Calculated properties

compound	symmetry	theory	remark	ΔHf [eV/atom]
Cd2SeS	#31	PET-OMat-S (machine-learned potential)	-	-0.63
Cd3F2BrCl3	#42	DFT (PBE)	-	-1.36
SnGeSSe	#11	rev-vdW-DF2	-	-0.42
Pb4SnS5	#166	PET-OMat-S (machine-learned potential)	-	-0.53
HfZr2N4	#122	DFT (r2SCAN)	-	-1.61
BiSbSe2I2	#11	PET-OMat-S+D3(BJ) (machine-learned potential)	-	-0.52
W2MoSi6	#21	PET-OMAD-S+D3(BJ) (machine-learned potential)	-	-0.57
RuCuAl2	#123	PET-OMAD-S (machine-learned potential)	-	-0.53
L10 NiCu	-	DFT (PBEsol)	-	0.05
TiNiGeSi	#31	DFT (r2SCAN)	-	-0.39
HgZnSe2	#156	DFT-LDA	doubtful: it includes the strain energy of another functional's geometry	-0.38
PbSnTe2	#166	DFT (PBE)	doubtful: it includes the strain energy of another functional's geometry	-0.33